DFT results

HSE06 gives a (010)-oriented Sc₂ZrCoCu₂Al₃ surface (Amm2) (11.3 Å thick film) a work function of 3.29 eV.

MS0 predicts that Bi₄As₄Se₈Te₃S (Pm) (remark: doubtful: it includes the strain energy of another functional's geometry) has an energy of mixing from BiAsSe2Te and BiAsSe2S in the R-3m structure of 4.246 meV/atom.

HSE06 gives LaAu2In (P63/mmc) a density of states within about 0.2 eV of the Fermi level of 0.501 states/eV per atom.

HISS gives ZrSi₂O₆ (C2/c) a theoretical widest gap near the Fermi level of 7.841 eV and a theoretical gap between filled and empty levels of 7.841 eV.

HSE06 gives Br substituting for Se (site 2 of 2) in ScInSe2 (R3m) (1 in 14) (remark: doubtful: it includes the strain energy of another functional's geometry) a substitution energy of 0.24 eV.

HSE06 gives the (110) surface of WRuGe2 (Fm-3m) (4.3 Å film) a work function of 4.75 eV.

r²SCAN predicts that Zn substituting for Cu in La3Cu4Al4 (I-42m) (1 in 12) has a density of states within about 0.4 eV of the Fermi level of 0.498 states/eV per atom.

r²SCAN+SOC gives a neutral Zn vacancy (next to 14 Zn) in HfAgZn₁₄ (Amm2) (periodic cell with 32 atoms) a density of states within about 0.4 eV of the Fermi level of 0.283 states/eV per atom.

r²SCAN+rVV10 gives a (111)-oriented Y₂Ni₆B surface (Fm3̄m) (17.8 Å thick film) a surface energy of 1.63 J/m².

r²SCAN predicts that a W dopant on a Mo site (next to 4 Mo and 4 Nb) in Nb₇Mo₅ (Cmmm) (1 out of 10) has a density of states within about 0.4 eV of the Fermi level of 0.818 states/eV per atom.

MACE-MPA-0 (machine-learned potential) predicts that HfZrO (P2/m) has a shear modulus (Hill average) of 80.42 GPa, a Young's modulus (Hill average) of 211.0 GPa, a Poisson's ratio (Hill average) of 0.312, a longitudinal speed of sound in a polycrystal of 5.402 km/s, a transverse speed of sound in a polycrystal of 2.825 km/s and an elastic Debye temperature of 375.8 K.

r²SCAN predicts that a Ga dopant on a Cd site in Ag₂CdGeS₄ (Pna2₁) (1 out of 4) has a lattice constant a of 13.61 Å, a lattice constant b of 8.075 Å, a lattice constant c of 6.662 Å, a mean distance from the doped site to its 4 nearest neighbours of 2.309 Å and a change in volume per atom of -0.761 %.